First-principles data

| Crystal | Functional | N–H distance in the transition state, breaking bond [angstrom] | Transition-state H–O distance for the bond being formed [angstrom] | abs(ν<sub>imag</sub>) at the TS, rigid slab [cm⁻¹] | net Bader charge of the adsorbate at the transition state [e] | Change in forward activation energy on including zero-point energy [eV] |
|---|---|---|---|---|---|---|
| elementary step NH<sub>2</sub>* + O* → NH* + OH* on Hf/N-terminated HfN(100) | rev-vdW-DF2 | 1.38 | 1.20 | 1117 | -1.67 | -0.17 |